Simulation summary

Within r2SCAN + SOC, p-type transport in cubic O₃SrTi in #221 is found to have a S at carrier concentration 1e+18 cm⁻³ and T = 300 K of 716 μV K⁻¹, a S at carrier concentration 1e+19 cm⁻³ and T = 300 K of 518 μV K⁻¹, a S at carrier concentration 1e+20 cm⁻³ and T = 300 K of 322 μV K⁻¹ and a S at carrier concentration 1e+21 cm⁻³ and T = 300 K of 146 μV K⁻¹.